crystal & case & functional & remark & segregation energy from its most stable site in bulk Rh (negative if bound) [eV] \\
\hline
rhenium diffusion along the Σ5 (310)[001] symmetric tilt grain boundary in fcc rhodium & - & RPBE & the same calculation in r2SCAN missed its lab check; not relaxed in its magnetic state & -0.18 \\
Cl diffusion along the coincidence interface of Rh(111) with Al-terminated α-Al2O3(0001) & matched at 3:1 surface cells, rotated by 30°, Al2O3 strained by -2.2% and -2.2% & RPBE & the same calculation in r2SCAN missed its lab check; an idealized interface; the cell's two interfaces act on each other across the thin layer & -2.06 \\